We ran LAK on r2SCAN+rVV10 geometries on O-substituted 2H-MoS2 (P63/mmc, 6.25% of the S sublattice, 2.3×10²¹ dopants/cm³) (bulk layered compound, periodic impurities in the neutral charge state, lattice vectors from r2SCAN+rVV10 before doping, SOC off) (remark: not checked against measurements) and found that its Ec(K) − E_CBM in the undoped host is 0.039 eV and its variation with doping of Ec,K − E_CBM is -0.195 eV. We ran TASK on r2SCAN+rVV10 geometries on silicon-doped 2H-MoTe2 (P63/mmc) at a doping level of 5.4×10²⁰ atoms/cm³ (2.08% Te-site substitution) (bulk layered compound, periodic impurities in the neutral charge state, lattice vectors from r2SCAN+rVV10 before doping, SOC off) (remark: not checked against measurements) and found that its Ec(K) − E_CBM in the undoped host is 0.027 eV, its variation with doping of Ec,K − E_CBM is 0.010 eV, its depth of the valence valley at K below the valence band edge in the undoped host is 0.038 eV and its doped-minus-undoped depth of the valence valley at K below the valence band edge is 0.014 eV. We ran TASK on r2SCAN+rVV10 geometries on As-substituted 2H-MoTe2 (P63/mmc, 6.25% of the Te sublattice, 1.6×10²¹ dopants/cm³) (bulk layered compound, periodic impurities in the neutral charge state, lattice vectors from r2SCAN+rVV10 before doping, SOC off) (remark: not checked against measurements; its carriers are neither clearly free nor bound) and found that its Ec(K) − E_CBM in the undoped host is 0.027 eV, its variation with doping of Ec,K − E_CBM is -0.070 eV and its depth of the valence valley at K below the valence band edge in the undoped host is 0.038 eV. We ran HSE06 on r2SCAN+rVV10 geometries on Cl-substituted 2H-MoS2 (P63/mmc, 6.25% of the S sublattice, 2.3×10²¹ dopants/cm³) (layered bulk, q = 0 dopants in a periodic supercell, cell fixed at the host r2SCAN+rVV10 lattice, dopant site 3m, spin-orbit coupling not included) (remark: not checked against measurements; another form is close in energy, and other methods may prefer it) and found that its Ec(K) − E_CBM in the undoped host is 0.002 eV.